Calculated properties

With r2SCAN+rVV10, we obtain for NaAsSe3 (P21) a me* (10° from a*) of 0.11 m_0, a me*[010] of 0.73 m_0 and an effective mass of electrons at an angle of 10° to the crystallographic c axis of 1.0 m_0.

Calculations on La2TeO6 (lanthanum orthotellurate) (P321) with DFT-r2SCAN yield a formation energy of -2.71 eV per atom.